DFT results

| Formula | Symmetry | Case | Theory | Remark | Result |
|---|---|---|---|---|---|
| Y4MnFeZn2C2 | I4/mmm, no. 139 | - | HSEsol | doubtful: the cell and its end members may not have kept one structure | mixing enthalpy with respect to P4/mmm Y2FeZnC and P4/mmm Y2MnZnC -67.30 meV per atom |
| V2In2N | R-3m, no. 166 | - | PBEsol | - | atomic volume 15 Å³/atom |
| ScHfRuCo | F-43m, no. 216 | - | AM05 | - | near-Fermi-level density of states (DOS, window half-width ≈ 0.2 eV) 0.414 states/eV per atom; Fermi velocity averaged over the Fermi surface 3.928 10⁵ m/s |
| RbNa2AgSO | Pmn2_1, no. 31 | - | HSE06 | - | incompressibility 25 GPa |
| YTa3Al8 | R3m, no. 160 | on the lattice of YZr3Al8 | r²SCAN | - | near-Fermi-level density of states (DOS, window half-width ≈ 0.4 eV) 0.481 states/eV per atom |
| TiTaNb2W4 | C2/m, no. 12 | - | r2SCAN+SOC | - | ΔEf 0.0 eV atom⁻¹ |
| ordered In0.8Al0.2P | I-4m2, no. 119 | - | r²SCAN | - | incompressibility 72 GPa |
| Sc3Pt2Zn | P4/mmm | - | PBEsol | - | atomic volume 17 Å³/atom |